First-principles data

interstitial H in non-crystalline In-Sb oxide of metal ratio In:Sb = 5:1, average over sites
functional: HSE06
remark: a learned potential made the glass; not checked against measurements
lowest barrier for a single proton hop to another O in the +1 charge state: 0.69 eV

H_i in a-SnO$_{2}$, average over sites
functional: DD-PBE0
remark: a learned potential made the glass; not checked against measurements; only 6 of 18 sites gave a value; in r2SCAN it would probably ionise first at some sites
minimum one-step diffusion barrier for H hopping between metal neighbors in the -1 charge state: 0.81 eV

interstitial Cl in amorphous In-Ga-Zn oxide (In:Ga:Zn = 1:4:1), mean over sites
functional: HSE06
remark: a learned potential made the glass; not checked against measurements; a lower hop is often missed; one hop doesn't show how mobile it is
lowest Cl hopping barrier, q = -1: 1.47 eV

an O vacancy in amorphous In-Al oxide (In:Al = 2:1), mean over sites
functional: HISS
remark: a learned potential made the glass; not checked against measurements
E$_{m}$,min for one vacancy hop, q = +2: 0.63 eV